r2SCAN gives Li2SrCa2O4 [R-3m] (species: Li) a ΔE for Li(s) release of 2.80 eV per Li atom and a first-stage gravimetric lithium release capacity of 5.7 %.